At the optB88-vdW on rev-vdW-DF2 geometries level, an ordered monolayer of the carboxylic acid C9H18O2 (R-COOH → RCOO* + ½ H2, R = octyl) on bare Cu(100) substrate (coverage 3.94 molecules nm⁻², 1 per surface cell) (remark: not checked against measurements; noisy by about 0.05 eV) shows a work function of the uncoated surface of 4.82 eV.